Calculated properties

Task: estimate the rev-vdW-DF2 result for In3GaN4 (P-4m2) (remark: doubtful: it includes the strain energy of another functional's geometry).
Answer: ΔE_f -0.12 eV per atom

Task: estimate the DFT (r2SCAN) result for Ta2WGe6 (C222).
Answer: ΔE_f -0.06 eV per atom

Task: estimate the PET-OMAD-S (machine-learned potential) result for TiZn5 (P2/m).
Answer: cell volume per atom 14.2 Å³ per atom

Task: estimate the HSEsol result for WAl (P4/mmm).
Answer: cell volume per atom 15.0 Å³ per atom

Q: What does DFT (r2SCAN) give for BeS (P42/mnm) (biaxially strained by +1.5% in the (001) plane)?
A: The computed E_g is 3.84 eV.
In experiments on unstrained BeS (F-43m), the band gap is 5.5 eV.

Task: estimate the r²SCAN+D3(BJ)-ATM result for C2FNO (P-1).
Answer: cell volume per atom 14.8 Å³ per atom

Q: What does hybrid DFT (HSE06) give for Mg2InN (R-3m)?
A: The ΔE_f is -0.47 eV per atom.

Q: What does DFT (LDA) give for LuAl2N3 (Imm2)?
A: The computed direct gap E_g,dir is 2.152 eV.